DFT-PBEsol gives LiNbO3 (R3c) (LiNbO3-type, equibiaxial tensile strain in the (11-20) plane, relaxed along the plane normal) (remark: not checked against measurements; in r2SCAN an instability sets in before the peak) a theoretical biaxial strength at the first true-stress peak of 13.2 GPa and a biaxial engineering strain at peak stress of 14 %. RPBE gives Ru (P63/mmc) ((11-20) equi-biaxial tensile straining with free Poisson relaxation perpendicular to the plane) (remark: not checked against measurements; in r2SCAN an instability sets in before the peak) a theoretical biaxial strength at the first true-stress peak of 41.9 GPa and a biaxial engineering strain at peak stress of 14 %.